Calculated properties

According to optB88-vdW on rev-vdW-DF2 geometries, an ordered monolayer of the carboxylic acid C13H10O2 (R-COOH → RCOO* + H*, R = biphenyl-4-yl, H* on a surface anion) on wurtzite ZnO, clean (10$\bar{1}$0) surface (remark: not checked against measurements; a small difference, which magnifies errors) has a ΔE per added molecule (2.39 → 2.98 molecules/nm², ΔE < 0 favorable) of -3.7 eV and a ΔE per added molecule (2.98 → 3.98 molecules/nm², ΔE < 0 favorable) of -2.3 eV.
At the ωB97M-V/C-PCM//B3LYP-D4 level, Zn–S oxidation by Br$_{2}$(aq) in ZnS modeled as the Zn(OH)(H$_{2}$O)$_{2}$-SH cluster (stepwise oxidative pathway, 1 M etchant, 3 added explicit waters) (remark: this method missed its lab check; in ωB97M-V/SMD it lies below a neighboring minimum, so is no barrier from that side; includes the metal's uptake of water; the metal may hold too few waters) shows a second transition-state free energy at 25 °C for bromine–bromine bond cleavage with 2 hydrogen transfers, referenced to infinitely separated reactants of -36.6 kJ mol⁻¹.
At the HISS level, a complex of a substitutional Y impurity at the Hf site and H at an interstitial site in monoclinic hafnia (total magnetic moment 1 μB for q = +1 and 0 μB for q = 0) (remark: the host also self-traps holes; such values missed their lab check) shows an optical ionization energy (vertical) for hole detrapping from charge +1 of 2.29 eV.
At the RPBE//rev-vdW-DF2 level, Rh(hfac)(CO)$_{2}$* → Rh(hfac)(CO)* + CO* on Rh(111) + 7.6 H/nm² (1.57 nm² cell, hfac: hexafluoroacetylacetonate) (remark: the barrier may be too high, as the path starts above the reactants' lowest state) shows a transition-state energy relative to the adsorbed reactant of 0.38 eV, a transition-state energy relative to the gas-phase reactant of 0.40 eV and an E$_{TS}$(covered) − E$_{TS}$(clean), both relative to the gas phase of 0.54 eV.
At the HSE06 level, a substitutional Re impurity at the Sc site in cubic scandia (space group No. 206) (Wyckoff 8a site, 6-fold coordinated by O, mean neighbour distance 2.12 Å) (remark: spin-orbit coupling matters here, and is left out; less sure for a partly filled d or f shell; the host's gap may be too narrow) shows a (+/0) thermodynamic transition level above the valence band edge of 4.42 eV and a (+/0) thermodynamic transition level below the conduction band edge of 1.30 eV.
At the ωB97X-D3(BJ) level, the transition state of the gas-phase protolysis Co(EtCp)2 + HCl → Co(EtCp)Cl + EtCpH (quartet path; EtCpH: 1-ethylcyclopentadiene) shows an absolute value of the imaginary frequency of 94 1/cm, a net Hirshfeld charge on the first reactant moiety of -0.01 e and a N$_{α}$ − N$_{β}$ on the first reactant fragment of 2.97.
At the harmonic transition-state theory on rev-vdW-DF2 level, the reaction SiH3CH3* → CH3* + SiH3* on Si-terminated CoSi2(111) precovered with 2.7 Me-amd per nm² (1.49 nm² cell, Me-amd: N,N'-dimethylacetamidinate) (remark: this method missed its lab check on clean surfaces' barriers; the layer rearranges into a lower form than its reference; the layer has a lower arrangement that the search missed; counts from the reactant's rearranged layer; the top may be too high, as its layer is in a higher form than the reactant's; the barrier may be too low, as DFT didn't follow the whole path) shows a log10 k$_{f}$(200 °C) in s⁻¹ of -8.7, a log10 k$_{f}$(300 °C) in s⁻¹ of -4.9 and a log10 k$_{f}$(400 °C) in s⁻¹ of -2.2.
According to r2SCAN + T-matrix, substitutional Pb in silicon-I (charge-neutral) (remark: not checked against measurements) has a lowest resonance frequency of phonon scattering from scattering phase shifts, sharp and broad resonances alike of 2.0 THz.
At the ωB97X-D3(BJ) level, an intermediate of the gas-phase ligand exchange Rh(acac)(cod) + BCl3 → Rh(cod)Cl + BCl2OC(CH3)(CHC(CH3)(O)) (singlet, with both the old and the new bonds; acac: acetylacetonate, cod: 1,5-cyclooctadiene) shows a B–O distance (bond formed in the reaction) of 1.47 Å and a Mayer bond index of the B-O bond that the reaction creates of 0.83.
According to PBEsol + Kubo-Greenwood, Co randomly substituted for Ni in nickel monosilicide (NiSi) (space group No. 62) (24% of Ni sites, equivalent to 12.0 per 100 total lattice sites, no thermal vibrations, isotropic average) (remark: over 15% unsure, as the sampled cells differ) has a residual resistivity ρ$_{0}$ of 26.9 μΩ cm and a ρ$_{res}$/c (c = defect concentration) of 2.2 μΩ cm per % of sites.
According to HSE06-D3(BJ)//r2SCAN+rVV10 with a ωB97M-V cluster correction, the reaction O-H* + (O)2Ta(NMe2)3* → (O)3Ta(NMe2)2* + HNMe2 (later ligand exchange; following O-H* + Ta(NMe2)5 → O-Ta(NMe2)4* + HNMe2 and then O-H* + O-Ta(NMe2)4* → (O)2Ta(NMe2)3* + HNMe2; the grafted Ta is bonded to two O of the surface) on amorphous SiO$_{2}$ surface with 4.1 OH groups per square nanometer (1.45 nm² supercell) (remark: not checked against measurements; one patch of a glass that a learned potential made) has a reaction energy to the separated products of 0.54 eV, a ΔE to the adsorbed products (before desorption) of -0.24 eV and a ΔE for desorption of the volatile product of 0.78 eV.
According to r²SCAN, C-doped BAs (F-43m, 5.7×10²⁰ cm⁻³, 1.56% of B sites substituted) (periodically doped with neutral impurities, r2SCAN cell parameters from before doping, excluding SOC) (remark: not checked against measurements; its carriers are neither clearly free nor bound) has a shift with doping of the lowest-lying state of the split conduction band minimum (CBM) of -0.105 eV, a spectral weight carried by the lowest level arising from the conduction-band-edge splitting of 69 %, a dopant-induced shift of the second-lowest CBM sublevel of 0.004 eV, a spectral weight carried by the second-lowest level arising from the conduction-band-edge splitting of 23 %, a shift of the third-lowest component of the split CBM relative to the undoped CBM of 0.512 eV and a spectral weight of the third-lowest level into which the conduction band edge splits of 7 %.
According to r²SCAN, a Ga atom (bonded to 4 O at 1.83 to 1.89 Å) in a-In-Ga-O (cation ratio In:Ga = 1:2) (melt-quench model no. 8, without defects) (remark: such values missed their lab check; a learned potential made the glass) has a quadrupole interaction constant C_Q of the ⁷¹Ga nucleus of 23.3 MHz and a η$_{Q}$ of 0.61.
At the RPBE at r2SCAN's lattice level, a complex of a substitutional B impurity at the Al site and a substitutional Zr impurity at the Al site in wurtzite aluminum nitride (charge +1, C1 symmetry, local vibrational mode: the 2nd highest of 3 found about its light atoms, mostly of atoms other than the defect's B, in a phonon gap) (remark: its lab check passed, but had no case like this; the structure may be metastable in r2SCAN; the defect has a further local mode, which wasn't calculated) shows a ν$_{harm}$ of 599 1/cm.
According to LDA, the SnSSe/ZrS$_{2}$ heterobilayer (SnSSe on top, ordered Se-Sn-S from the bottom) under interlayer sliding from AbC AbC to AbC BcA stacking (registry given bottom first, anions in caps, strained to a shared lattice constant a) (remark: not checked against measurements; the LDA lacks long-range dispersion) has an E$_{b}$ (AbC AbC) of 12.39 meV Å⁻².
According to LAK on r2SCAN geometries, an O atom (bonded to 4 Zn; 3.89 Å from the defect) at interstitial H (charge -1; as H on metal; nearest metals Zn at 1.6 Å, Zn at 1.7 Å, Zn at 3.1 Å, Zn at 3.5 Å and Ga at 3.5 Å) in amorphous Ga-Zn oxide (Ga:Zn = 1:5) (remark: such values missed their lab check; a learned potential made the glass; usually not the lowest form at this charge; includes a lasting rearrangement of the glass) has a ¹⁷O quadrupole coupling C_Q (eQV_zz/h) of -1.58 MHz.
At the r2SCAN+rVV10//rev-vdW-DF2 level, the dissociation of adsorbed NH$_{3}$ into adsorbed NH$_{2}$ and H on Al(CH$_{3}$)-precovered Al/Co-terminated CoAl(110) (6.6 Al(CH$_{3}$)/nm²) (surface cell area 0.91 nm²) (remark: not checked against measurements; the layer rearranges into a higher form than its reference, and a lower one may exist; the slab's lower magnetic state isn't used) shows a ΔE$_{r}$ (each adsorbed species calculated separately) of -0.30 eV.
According to BEEF-vdW on rev-vdW-DF2 geometries, an ordered monolayer of the alkyne C20H38 (R-C≡CH → RCC* + ½ H2, R = octadecyl) on Ta(110) (clean surface) (packing density 5.21 molecules/nm², 2 per supercell) (remark: this kind of calculation missed its lab check; such changes were mostly too negative) has a WF shift vs. uncoated substrate of -0.84 eV.
At the HISS level, interstitial H near the interface of ZrO$_{2}$/SiO$_{2}$ on Si(001) (interface 2, first SiO$_{2}$/ZrO$_{2}$ contact, site 2.4 Å inside a-ZrO$_{2}$, coordinated by 1 O at q = +1, by 2 Zr at q = -1) (remark: one site in one model; not converged with the cell's size; the same calculation in HSE06 missed its lab check) shows a defect level (+1/-1) above E$_{V}$ of silicon of 0.89 eV.
At the PBEsol on HSE06 geometries level, In on Ga's site next to Mn on Ga's site in wurtzite GaN (space group P63mc) (charge 0, spin 2, about Cs symmetry, nucleus: Ga with 4 N at 1.94 Å, 3.26 Å from the atom with the most spin, mean of 2 alike) shows a ⁶⁹Ga quadrupole coupling constant of 4.88 MHz and a Voronoi spin population of the atom of 0.011 electrons.
At the LAK on r2SCAN geometries level, an O atom (bonded to 2 In and 2 Ga; to 1 In and 2 Ga without the defect; 3.41 Å from the defect) at an O vacancy holding one H (charge -1; as H on metal; the missing O was bonded to 1 In, 2 Ga and 1 Zn; nearest metals Zn at 2.1 Å, In at 2.2 Å, Ga at 2.2 Å, Ga at 2.8 Å and Zn at 3.1 Å) in a-In–Ga–Zn–O with cation ratio In:Ga:Zn = 1:4:1 (remark: such values missed their lab check; a learned potential made the glass; it may ionize in a larger cell; metals trap two of the electrons, and in HSE06 such forms are almost never as stable as charge +1) shows a ¹⁷O quadrupole coupling C_Q (eQV_zz/h) of 3.55 MHz.
According to r2SCAN+rVV10//rev-vdW-DF2, solid Ga(C5H7O3)3 (C5H7O3 has SMILES COC(=O)C=C(C)[O-]) (molecular crystal, space group P-1, 2 formula units per primitive cell, hypothetical packing copied from the Al analogue) (remark: the same calculation in rev-vdW-DF2 missed its lab check on differences between like compounds) has a molar enthalpy of sublimation at T = 298 K of 146.3 kJ mol⁻¹.
According to r2SCAN+rVV10, the band of the symmetric Ru-O stretch of O bonded to C and three Ru (mixed with the motion of the slab's own bonds; skeletal bend at Ru bonded to O and 9 Ru; one mode per cell) at the reacting site before the step OMe* → H2C=O* + H* (earlier: OMe is adsorbed alone) on bare (0001)-oriented Ru (cell area 1.0 nm²) (remark: such values missed their lab check in r2SCAN+rVV10) has a ν̃_harm of 341 1/cm and a harmonic frequency with H replaced by D of 326 1/cm.
According to r²SCAN, a Zn atom (bonded to 4 O; 3.32 Å from the defect) at an O vacancy with one H 2.1 Å away (charge -1; as H on metal; the missing O was bonded to 1 In and 3 Zn; the metals nearest to the vacant site are Zn at 1.6 Å, Zn at 1.9 Å, In at 2.0 Å, Zn at 2.7 Å and Zn at 3.3 Å) in a-In–Ga–Zn–O with cation ratio In:Ga:Zn = 3:1:1 (remark: not checked against measurements; a learned potential made the glass; it may ionize in a larger cell; metals trap two of the electrons, and in HSE06 such forms are almost never as stable as charge +1; without the cell's charged background, about 0.2 eV higher per unit of positive charge; with the core hole its sign may differ) has a Zn 1s binding energy shift in the initial-state approximation, relative to the Zn mean in the pristine film of 0.24 eV and a Zn 1s binding energy shift in the initial-state approximation, relative to the same atom without the defect of 0.26 eV.